{"formula": "Si(111), with one H on each top Si atom", "case": "etch step (*Si)3Si• + FNO(g) → (*Si)3SiF + NO(g) (the dangling bond taking F from FNO), 1.15 nm² cell", "xc": "r2SCAN+rVV10", "zero-point correction to the adsorption energy before reaction [eV]": 0.03}
{"formula": "α-cristobalite SiO2(101) with 4.9 single silanols per nm²", "case": "reaction O-HfCl3* + HCOOH → O-HfCl2(O2CH)* + HCl (co-reactant's ligand exchange; following O-H* + HfCl4 → O-HfCl3* + HCl; the grafted Hf is bonded to one O and one OH of the surface), 1.63 nm² cell", "xc": "r2SCAN+rVV10", "zero-point correction to the adsorption energy before reaction [eV]": 0.05, "zero-point correction to the reaction energy (from the separated reactants to the separated products) [eV]": -0.12}